Computed values

Calculations on Ga(NMe2)3 adsorbed on bare amorphous InGaZnO4 (coverage 0.86 per nm², intact) with r2SCAN+rVV10 (remark: the gap nearly closes, so it's sensitive to the cell and method; one small patch, and a learned potential made the glass; a bond of the surface opens) yield a shortest bond from adsorbate N to surface Zn of 2.01 Å, a shortest bond from adsorbate N to surface Ga of 1.92 Å, a shortest bond from adsorbate Ga to surface O of 1.81 Å, a largest change in Ga-N bond length on adsorption of 0.229 Å and a largest change in C-N bond length on adsorption of 0.044 Å.